At the DFT-PBEsol level, tetragonal Ca$_3$Sc$_2$O$_6$ (I4/mmm, No. 139) shows an average electron effective mass of 1.49 m_0. At the DFT-PBEsol level, cubic trilithium arsenate (P$\bar{4}$3n, No. 218) (+3% biaxial strain in the (001) plane) shows an average electron effective mass of 0.56 m_0.